{"formula": "LaPdAuAg", "sg": "R3m", "xc": "HSE06 hybrid DFT", "remark": "doubtful: it includes the strain energy of another functional's geometry", "enthalpy of formation [eV per atom]": -0.64}
{"formula": "Ag4Te3SeS2", "sg": "Cm", "xc": "SG4", "enthalpy of formation [eV per atom]": 0.05}
{"formula": "Cd4HgSSe4", "sg": "Imm2", "case": "neutral vacant selenium site (Va(Se)) (site 3 of 4), 30-atom cell", "xc": "r2SCAN meta-GGA", "mean radial shift ⟨Δr⟩ of the defect's first neighbours (negative if inward) [Å]": -0.322, "largest host-atom relaxation distance [Å]": 0.763}
{"formula": "Ru2AlP (100) surface", "sg": "Cmcm", "case": "4.6 Å film", "xc": "SOGGA", "density of states within about 0.2 eV of the Fermi energy [states/eV per atom]": 0.878}